Calculated properties

crystal; theory; remark; transition-state energy relative to the separately adsorbed reactants [eV]
the reaction Ru(C2H5)* + H* → Ru* + C2H6* on Ru(0001); optB88-vdW//rev-vdW-DF2; "the same calculation in rev-vdW-DF2 missed its lab check; only an estimate, as no saddle converged"; 0.79